## HAlSO5 [C2/c], neutral point defect H_i, 32-atom supercell, elemental reference states
DFT-HSE06 results
remark: doubtful: it includes the strain energy of another functional's geometry
defect formation energy: 5.24 eV

## hexagonal InNi3, substitutional vanadium impurity at the Ni site, on 1 of 18 sublattice sites
DFT-r2SCAN results
N(E) within ~0.4 eV of EF: 0.929 states/eV per atom
spin polarization around the Fermi energy: -4.63 %
total spin magnetic moment of the cell: 1.518 μ_B
largest local magnetic moment (spin contribution): 0.436 μ_B

## SnTaTi [I4/mmm]
PET-OMAD-S (machine-learned potential) results
cell volume per atom: 19.1 Å^3/atom

## AlZn5Sr6 [Cmmm], (100) slab, film thickness 8.1 Å
r²SCAN+D3(BJ)-ATM results
workfunction: 2.83 eV

## beta-Nb2C
DFT-r2SCAN results
N(E) within ~0.4 eV of EF: 0.440 states/eV per atom

## SnCa3 [P63/mmc], (10-10) slab, film thickness 12.3 Å
DFT-HSE06 results
remark: doubtful: it includes the strain energy of another functional's geometry
surface energy σ: 0.68 J m-2

## Nb8Ta [I4/mmm], (100) slab, film thickness 9.8 Å
DFT-HSE06 results
remark: doubtful: it includes the strain energy of another functional's geometry
surface energy σ: 2.37 J m-2

## L1₂-ordered AgPt3, point defect Ir_Pt, on 1 of 24 sublattice sites
DFT-PBEsol results
N(E) within ~0.4 eV of EF: 0.880 states/eV per atom

## NiCo5PdPt5 [Cm]
PET-OMat-S (machine-learned potential) results
G_VRH: 95.25 GPa
E_Hill: 238.5 GPa
maximum zone-centre vibrational frequency of the computational cell: 234.4 cm^-1
Poisson's ratio (Hill): 0.252
isotropic aggregate VP: 4.400 km/s
polycrystalline transverse sound velocity: 2.533 km/s

## CuPtBa2 [R3m], (11-20) slab, film thickness 6.7 Å
r²SCAN+SOC results
workfunction: 2.48 eV

## IrRhNi2Al4 [P4/mmm], (110) surface, 10.4 Å film
N12 results
workfunction: 4.58 eV

## CuPt2Hf [I4/mmm]
DFT-PBEsol results
formation energy per atom: -0.87 eV atom⁻¹

## Mo3TiSe2Te6 [P3m1], point defect P_Te (site 1 of 6), on 1 of 18 sublattice sites
r²SCAN+rVV10 results
energy of substitution: 0.54 eV

## PdLiH [P4/mmm], (110) slab, film thickness 9.7 Å
WC results
N(E) within ~0.2 eV of EF: 0.193 states/eV per atom

## Pd2AsSe [P21/c], neutral point defect V_As, 32-atom supercell, elemental reference states
DFT-r2SCAN results
defect formation energy: 0.77 eV

## AlCa2Sr, (110)-oriented film, approximately 8 Å thick, indexed in the ordered unit cell, with Y on the outermost Ca sites
rMS-RPBEl results
N(E) within ~0.2 eV of EF: 1.054 states/eV per atom

## Sb2Te3 [P-3m1], two-dimensional (2D) nanosheet, 2-layer
DFT (LDA) results
theoretical smallest valence-to-conduction band gap at the same k-point: 0.527 eV

## GaNaO2 [Pna21], (010) slab, film thickness 3.6 Å
PBEsol+D3 results
remark: doubtful: it includes the strain energy of another functional's geometry
surface energy σ: 1.37 J m-2

## CdGeO3 perovskite [Pnma], point defect Si_Ge, on 1 of 8 sublattice sites
DFT-HSE06 results
theoretical largest Eg near the Fermi energy: 3.130 eV
theoretical occupied-unoccupied gap: 3.130 eV

## Fe6Li6Cs6AsS11 [P1]
DFT-PBEsol results
largest local magnetic moment (spin contribution): 3.145 μ_B

## SnPd2Sc [P63/mmc]
PET-MAD-S 1.6 (machine-learned potential) results
bulk modulus: 114 GPa

## Ga4CuIr2Sr [R-3m]
vdW-DF-cx results
remark: doubtful: it includes the strain energy of another functional's geometry
formation energy per atom: -0.34 eV atom⁻¹

## YMn6Ga2Sn4 [P6/mmm], Pb substituting for Sn (8-fold site), 1 in 12
DFT-PBEsol results
energy of substitution: 0.89 eV

## Ti3Si [Cmcm], Bi substituting for Si, 1 in 8
mBEEF results
remark: doubtful: the cells may differ in a second way, such as a distortion that only some of them made, so their differences needn't come from the stated change
N(E) within ~0.4 eV of EF: 0.978 states/eV per atom